Crystal & Symmetry & Theory & Result \\
\hline
Mg1 Pr1 Pt1 & P$\bar{6}$2m & r2SCAN meta-GGA & states at the Fermi level per eV per atom of its element (Pr 5d) 1.31; states at the Fermi level per eV per atom of its element (Pt 5d) 0.19 \\
Bi1 Fe2 Nb2 Sb1 & Pm & r2SCAN meta-GGA & formation energy -0.04 eV/atom \\
C$_{5}$H$_{10}$N$_{2}$O & Cc & r2SCAN+rVV10 & mean Bader basin volume (C) 9.5 Å³; mean Bader basin volume (H) 5.6 Å³; mean Bader basin volume (O) 20.2 Å³; mean Bader basin volume (N) 14.8 Å³ \\
Au3 Ca4 Pd2 & P$\bar{3}$m1 & r2SCAN meta-GGA & states at the Fermi level 0.36 per eV per atom \\